First-principles data

Formula	Symmetry	System	experiment	Method	Remark	Result
SSe2Y2	No. 71	biaxial ε_∥ = -3%, (100) plane	-	r²SCAN	-	maximum first-shell Y–neighbour separation r_max 2.842 Å; out-of-plane strain normal to (100) 1.175 %
cubic BiLi3	-	-	band gap 0.7 eV (thermal gap)	HSE	-	theoretical band-gap energy 0.83 eV
MgSr4Te5	No. 166	with the lattice vectors of Ca4MgTe5	-	HSE	-	theoretical minimum vertical band gap 2.876 eV
GeIn2Ni3	No. 191	biaxial ε_∥ = -1.6%, (11-20) plane	-	GGA-PBEsol	-	length of lattice vector a 4.926 Å; c 4.377 Å; calculated density 8.502 g/cm^3; mean nearest-neighbour (NN) spacing 2.514 Å; shortest center-to-vertex distance in the In coordination polyhedron 2.616 Å; maximum first-shell In–neighbour separation r_max 2.871 Å
Al2LaMgPt2	No. 164	-	-	rev-vdW-DF2	-	density of states within about 0.2 eV of the Fermi energy 0.597 states/eV per atom
N	Immm	at 1.5 GPa	-	r²SCAN+D4	-	volume 16.4 Å^3/atom
Ba6Bi3Br2I	No. 12	-	-	GGA-PBEsol	-	theoretical minimum vertical band gap 0.814 eV
AgAuZr2	No. 99	-	-	WC	-	ΔH_f -0.37 eV/atom
AlGaInN3	No. 156	under 2.5 GPa	-	GGA-PBEsol	-	volume 12.2 Å^3/atom
Ga3LaMg4	No. 123	-	-	GGA-PBEsol	-	ΔH_f -0.33 eV/atom
CsO2Tl	No. 166	biaxial ε_∥ = -2.25%, (0001) plane	-	M05	-	theoretical minimum vertical band gap 3.719 eV
Mg3RuSc4	No. 123	-	-	r²SCAN	-	ΔH_f -0.24 eV/atom
monoclinic Ag2CO3	-	+1.5% shear deformation between [001] and [010]	-	HSE	without LO-TO splitting	top zone-centre optical mode 1561 1/cm
SbTe2	C2/m	-	-	HSE12s	-	density of states within about 0.2 eV of the Fermi energy 0.390 states/eV per atom
Li2CdSnTe2Se2	Fmm2	-	-	r²SCAN	-	ΔH_f -0.79 eV/atom
PdNiCu4	P4/mmm	-	-	SevenNet-l3i5 (machine-learned potential)	-	ΔH_f -0.03 eV/atom